Calculated properties

compound & symmetry & system & functional & remark & result \\
\hline
hydroxylated tetragonal SrTiO3(001), SrO-ended, with 3.3 OH that bridge two Sr and 3.3 lattice OH per nm² & - & etch step *Sr + *OH + HBr(g) → *Sr-Br + H2O(g) (HBr turning OH into H2O, with its Br going to Sr), lateral cell area of 1.21 nm² & r²SCAN+rVV10 & the surface is metastable, as it has a lower form & length of the newly formed Sr-Br bond in the product 3.18 Å \\
bond scission of adsorbed CH$_3$NHC that gives CH$_3$NC* and H* on rhodium (111) & - & - & harmonic transition-state theory on r²SCAN+rVV10//rev-vdW-DF2 & the same calculation in rev-vdW-DF2 missed its lab check on barriers; the slab's lower magnetic state isn't used & log10 of the rate constant of the forward reaction in s⁻¹ at 200 °C 0.6; log10 of the rate constant of the forward reaction in s⁻¹ at 300 °C 2.7; log10 of the rate constant of the forward reaction in s⁻¹ at 400 °C 4.2; log10 of the reverse reaction rate per site in s⁻¹ at unit coverages and 300 °C 3.4 \\
polar o-phase (Pca21) Hf$_{0.75}$Zr$_{0.25}$O$_2$ containing uncompensated O vacancies at a site concentration of 3.12% & - & unstressed, disorder represented by a single Hf$_{24}$Zr$_8$O$_{62}$ quasirandom cell & r²SCAN & not checked against measurements & B$_H$ 210 GPa; G$_{VRH}$ 112 GPa \\
beta-Ga$_2$O$_3$ (C2/m) containing 1.6×10²¹ bromine atoms per cubic centimeter in place of 2.78% of its oxygen atoms & - & periodic array of neutral dopants, site beside 3 Ga (1 of them tetrahedral), at the undoped r2SCAN lattice, no spin-orbit coupling & HSE06 on r²SCAN geometries & this method missed its lab check; forms that distort the whole host were lower & calculated E$_g$(charged) − E$_g$(neutral) for the undoped host with as many extra electrons in jellium -0.168 eV; optical gap widening in a charged cell of the undoped host with as many extra electrons and a uniform positive background 1.290 eV; Drude effective mass of the pure host with as many conduction electrons on a homogeneous positive background 0.450 m_0; bare plasma frequency ω$_p$ of the dopant-free host with equally many electrons in jellium 2.20 eV \\
Pt (111), bare & - & MoCl5 adsorbed on a full inhibitor layer of acetylacetone (enol) (bound by Hacac → C5H7O2* + ½ H2; 2.4 per nm²), 1.67 nm² periodic slab, gas held at 10 Pa & transition-state theory on optB88-vdW//r²SCAN+rVV10 & not checked against measurements; with estimated vibrations & base-10 logarithm of the equilibrium fractional coverage of the intact adsorbate at 400 °C, without reactions -7.9 \\
bixbyite In2O3 & Ia-3 & Zr on In's site, C2-symmetric In site, charge +1 & r²SCAN & - & Zr off-centering distance d$_{off}$ 0.00 Å \\
N vacancy near the interface of a Si$_3$N$_4$ layer on the polar faces of Al$_{0.25}$Ga$_{0.75}$N & - & 1.4 Å into the amorphous Si3N4 from interface 2, the N face, (000-1), of Al0.25Ga0.75N against Si3N4, total charge +2, reaction: H in the N vacancy → the vacancy + H on a nearby anion & HISS + transition-state theory with a kT/h prefactor & one path at one site in one model; not checked against measurements & log10 of the ZPE-corrected forward rate constant in s⁻¹ at 125 °C -4.0; log10 of the ZPE-corrected forward rate constant in s⁻¹ at 400 °C 3.2; log10(k$_{reverse}$ [s⁻¹]) at 125 °C, incl. ZPE -21.7; log10(k$_{reverse}$ [s⁻¹]) at 400 °C, incl. ZPE -7.3 \\
the gas-phase dissociative ionization e⁻ + InH2(tBu) → InH(tBu)⁺ + H + 2 e⁻ & - & - & ωB97M-V//ωB97X-D3(BJ) & not checked against measurements & thermochemical reaction threshold ΔE(0 K) 8.98 eV \\
bare Ru(0001) versus amorphous HfO2 with 6.7 OH per nm² & - & initial uptake of tetrakis(dimethylamido)hafnium after the inhibitor hexamethyldisilazane (100 Pa; a full layer wherever it stays), precursor at 10 Pa & transition-state theory on optB88-vdW//r²SCAN+rVV10 (no better than guessing on published processes) & r2SCAN+rVV10 missed its lab check on sticking probabilities; first steps on ideal surfaces, not a film's selectivity; one patch of a glass that a learned potential made; the limits are for a further step that takes 1 s or no time; this approach missed its lab check on selectivity & lower bound on the base-10 logarithm of the uptake rate on Ru(0001) relative to HfO$_2$ at 150 °C -4.5; lower bound on the base-10 logarithm of the uptake rate on Ru(0001) relative to HfO$_2$ at 250 °C -3.5; upper limit of the common logarithm of the uptake rate on Ru(0001) divided by that on HfO$_2$, 150 °C 7.9; upper limit of the common logarithm of the uptake rate on Ru(0001) divided by that on HfO$_2$, 250 °C 6.1 \\
(111) surface of iridium with 25% of its fcc hollows occupied by oxygen in a 2×2 superstructure & - & W atom (in Cl5W; bonded to 5 Cl, and to O of the surface) of reacted WCl6 (split into Cl5W (on Ir and O) and Cl (on Ir)), surface concentration Γ = 0.98 nm⁻² & r²SCAN ΔSCF on r²SCAN+rVV10 geometries & not checked against measurements; other products may be lower; less sure for a transition metal in a compound & XPS chemical shift of W 4f7/2 vs. W bonded to 6 Cl in WCl$_6$(g) (adsorbate-free surface work function added) -4.19 eV; initial-state component of the W 4f7/2 XPS chemical shift with respect to W coordinated by 6 Cl in gaseous WCl$_6$, after addition of the adsorbate-free substrate's work function -1.05 eV; final-state (FS) term of the W 4f7/2 CLS (ref. W bound to 6 Cl in WCl$_6$ gas, adsorbate-free surface WF added) -3.14 eV \\
second transition state in the aqueous cleavage of the In-O bond of In(OH)2(H2O)-OSn(OH)3 (a cluster model of an oxide of In, Ga, Zn or Sn, such as IGZO or ITO) by H3PO4 & - & 3 further explicit waters, etchant at 1 mol/L, a path on which the metal first binds the new group; at this point: In-O breaks & ωB97M-V/SMD//B3LYP-D4 & - & Wiberg bond index of the In–O bond to the leaving group 0.09; IAO-derived charge of the indium center 1.61 e; intrinsic atomic orbital (IAO) charge of the departing oxygen -0.88 e \\
SiC (carborundum) & P6$_3$mc, no. 186 & substitutional Zr on the Si site at the (4,2) single Shockley stacking fault on the (0001) plane, 6H polytype, Zhdanov stacking sequence running towards the silicon face, in the 0 charge state & HSE06 on r²SCAN geometries & not checked against measurements & E$_{seg}$ at the site nearest the fault plane, negative for binding 0.207 eV; E$_{seg}$ at the most stable site near the fault, negative for binding -0.012 eV \\
gaseous MoBr2(CO)2⁻ & - & doublet, anion of: dibromodicarbonylmolybdenum & ωB97X-D3(BJ) & - & distance from the molybdenum centre to a ligand bromine atom 2.510 Å; distance from the molybdenum centre to a ligand carbon atom 1.889 Å; Br–Mo–Br interatomic angle 138 degrees; smallest ∠(Br–Mo–C) 106 degrees; maximum Br-Mo-C angle 107 degrees; C–Mo–C interatomic angle 76 degrees \\
polar o-phase (Pca21) ZrO$_2$ (001) film with 6 layers of metal ions and vacuum on both sides & - & polar axis ∥ c, 1×2 cell (53 Å²), OH⁻ adsorption on the (+) face and H⁺ adsorption on the (−) face, 3 each per cell & r²SCAN on r²SCAN+rVV10 geometries & not checked against measurements & E$_{rel}$ of the parent crystal (reference: bulk monoclinic P21/c) 50.0 meV per cation \\
H-covered (11-20) face of 4H-SiC & - & neutral Al atom on Si's site, 1.07 nm² slab cell & r²SCAN+rVV10 & - & average bond length between Al in the outermost atomic layer and its host neighbors 2.01 Å; d$_{mean}$ of the Al–host bonds, Al in the 2nd atomic layer 1.99 Å; average aluminum–host bond length (aluminum in the third atomic layer) 2.20 Å; mean length of the Al atom's bonds to the host (in the fourth atomic layer) 1.98 Å; mean length of the Al atom's bonds to the host (in the fifth atomic layer) 1.98 Å; mean length of the Al atom's bonds to the host (in the top atomic layer, without that site's H) 2.50 Å \\
amorphous indium gallium zinc oxide with an atomic ratio of In:Ga:Zn = 2:1:1 & - & O atom (bonded to 2 In and 1 Ga; 3.96 Å from the defect) at interstitial H (charge -1; as H on metal; nearest metals In at 1.9 Å, In at 1.9 Å, In at 2.9 Å, Zn at 3.3 Å and Ga at 3.4 Å) & HSE06 on r²SCAN geometries & such values missed their lab check; a learned potential made the glass; usually not the lowest form at this charge & ¹⁷O quadrupole coupling constant (C_Q) 5.02 MHz \\